Calculated properties

Crystal  Functional  Minimum atom–atom distance between film and substrate [Å]  Interface dipole potential step ΔV [eV]
P63/mmc Zr(0001) on C2/m Lu2Si2O7(110)  r2SCAN+rVV10  2.22  1.54
P-3m1 Ce2N2Se(01-11) on Fd-3m Si(100)  r2SCAN+rVV10  1.70  -0.941
CuS$_2$(100) on top of PbZrO$_3$(001)  r2SCAN+rVV10  2.82  -0.0370
Co$_2$MnGe(110) on top of Sc$_2$Se$_3$(001)  r2SCAN+rVV10  2.44  0.309
AlB$_2$(10$\bar{1}$2) on top of ZnRh$_2$O$_4$(100), fit 2  r2SCAN+rVV10  1.43  -1.10
IrO$_2$(100) on top of CuGaS$_2$(110)  r2SCAN+rVV10  1.84  0.894
Cu(110) on top of InGaAs$_2$(100) [zincblende (110)]  r2SCAN+rVV10  2.31  0.0331
HfGe$_2$(010) on top of SrH$_2$(001), fit 3  r2SCAN+rVV10  1.68  2.00
P63/mmc Ti(0001) on P-31m CaSb2O6(11-20)  r2SCAN+rVV10  1.96  -0.0582
TiN(100) on top of Gd$_3$Ga$_5$O$_{12}$(110)  r2SCAN+rVV10  1.78  0.0858
Rh(100) on top of NaYS$_2$(10$\bar{1}$4), fit 3  r2SCAN+rVV10  2.37  1.98
Au(111) on top of La$_2$GeI$_2$(0001)  r2SCAN+rVV10  3.27  0.658
NbPd$_3$(112) on top of AlN(11$\bar{2}$0)  r2SCAN+rVV10  2.01  0.900
Ni$_3$Se$_2$(01$\bar{1}$2) on top of MnO(100)  r2SCAN+rVV10  2.70  1.20
In(110) on top of c-BN(110)  r2SCAN+rVV10  2.40  -0.610
TaB$_2$(10$\bar{1}$2) on top of Cu$_2$ZnSiS$_4$(110)  r2SCAN+rVV10  2.03  -0.912